When CaLaC4 [C2/m, no. 12] is calculated with DFT-r2SCAN, the elastic constant C44 is 40.6 GPa, the elastic constant C55 is 76.6 GPa, the elastic constant C66 is 24.2 GPa, the elastic constant C15 is -71.0 GPa, the elastic constant C25 is 11.3 GPa and the elastic constant C35 is -3.8 GPa. We ran DFT-r2SCAN on ScMg2Hf [P4mm, no. 99] and found that its Fermi-level DOS including spin-orbit effects is 0.38 per eV per atom and its cohesion energy calculated with SO coupling is 3.40 eV per atom. When tetragonal SrHfO3 [I4/mcm, no. 140] is calculated with r²SCAN shifted to the HSE06 gap, the ordinary refractive index at 589 nm is 1.98 and the refractive index n_c at 589 nm is 2.00. We ran DFT-r2SCAN on CaNiPtSi2 [I-4m2, no. 119] and found that its lightness in the CIE L*a*b* color space is 73, its colour parameter a* is 6, its CIELAB yellow-blue coordinate b* is 10 and its C* is 12. We ran DFT-r2SCAN on SrPtNpO6 [P-31c, no. 163] and found that its V/N is 15.0 Å3/atom. When LaPt2SnSi [P4/nmm, no. 129] is calculated with DFT-r2SCAN, the formation energy is -1.09 eV per atom. When Sr2PbF8 [Cm, no. 8] is calculated with r²SCAN + spin-orbit coupling, the valence-band spin splitting Δ_v is 1 meV and the SOC-induced conduction-band spin splitting is 0.00 meV. We ran DFT-HSE06 on MgBeSe2 [I-42d] and found that its calculated energy gap is 3.65 eV. We ran DFT-r2SCAN on Y4Ga3Sn [Pmm2] and found that its calculated energy gap is 0.00 eV. When Ca4Ag2AuIn [R-3m, no. 166] is calculated with DFT-r2SCAN, the g(E_F) is 0.42 per eV per atom. We ran DFT-r2SCAN on Ba2Pd5Zn12 [R-3m, no. 166] and found that its 450 nm reflectance is 55 %, its 550 nm reflectance is 62 %, its 633 nm reflectance is 68 % and its 650 nm reflectance is 69 %. We ran DFT-r2SCAN on HfCuGeAs [P4/nmm] and found that its compression modulus is 130 GPa. We ran DFT-r2SCAN on Y4ZnIn3 [P4/mmm, no. 123] and found that its 400–700 nm absorption cross section per volume of a sphere in water in the small-particle limit is 14 μm²/μm³ and its 700–1350 nm absorption cross section per volume of a sphere in water in the small-particle limit is 3.9 μm²/μm³. When TaPd6Ga [P4/mmm, no. 123] is calculated with DFT-r2SCAN, the formation energy is -0.52 eV per atom. We ran DFT-r2SCAN on Pd15Zn4Bi [P4/mmm, no. 123] and found that its N_4d(E_F) of Pd in states/(eV·Pd atom) is 0.92, its N_3d(E_F) of Zn in states/(eV·Zn atom) is 0.013, its N_6s(E_F) of Bi in states/(eV·Bi atom) is 0.038 and its N_6p(E_F) of Bi in states/(eV·Bi atom) is 0.28. When SrCa3Ni [P-1, no. 2] is calculated with r²SCAN+rVV10, the elastic constant C44 is 9.6 GPa, the elastic constant C55 is 5.9 GPa, the elastic constant C66 is 13.8 GPa, the elastic constant C14 is -2.8 GPa, the elastic constant C15 is 2.1 GPa and the elastic constant C16 is 3.8 GPa.